tetragonal AlCr4V (#123) by SevenNet-l3i5 (machine-learned potential) => formation enthalpy -0.1 eV atom⁻¹
rhombohedral As4Ga2In3Sb (#160) by r2SCAN+rVV10 => formation enthalpy -0.3 eV atom⁻¹
monoclinic La2Mg3Pd2 (#12) by PBEsol => formation enthalpy -0.5 eV atom⁻¹
hexagonal AlHf5 (#189) by RPA@r2SCAN => formation enthalpy -0.1 eV atom⁻¹
orthorhombic Cu2Y3 (#65) by LDA (remark: doubtful: it includes the strain energy of another functional's geometry) => formation enthalpy -0.1 eV atom⁻¹
tetragonal MnW4 (#87) by PBEsol => formation enthalpy 0.1 eV atom⁻¹
Mg3Y3Au2Ga (P-62m) by MS-PBEl (remark: doubtful: it includes the strain energy of another functional's geometry) => formation enthalpy -0.7 eV atom⁻¹
Ag2BiSbF8 (I4/mmm) by rMS-RPBEl => formation enthalpy -1.6 eV atom⁻¹
rhombohedral Ag2I6Tc (#148), nanosheet, 1L by rVV10 => formation enthalpy -0.3 eV atom⁻¹
tetragonal La5SiTe4 (#87) by r2SCAN+SOC (remark: doubtful: it includes the strain energy of another functional's geometry) => formation enthalpy -1.7 eV atom⁻¹
orthorhombic O8SiW3 (#21) by SOGGA11 => formation enthalpy -1.6 eV atom⁻¹
monoclinic Cs2Ge2PbTe4 (#12) by PBEsol => formation enthalpy -0.5 eV atom⁻¹
monoclinic ordered MoAs0.25P0.75 (#6) by MACE-MPA-0 (machine-learned potential) => formation enthalpy -0.5 eV atom⁻¹
orthorhombic Ca2O2S2Sn (#55) by HSE06 => formation enthalpy -1.8 eV atom⁻¹
AuAlSe2 (I-42d) by WC (remark: doubtful: it includes the strain energy of another functional's geometry) => formation enthalpy -0.4 eV atom⁻¹
tetragonal Ag4Cu (#123) by r2SCAN => formation enthalpy 0.1 eV atom⁻¹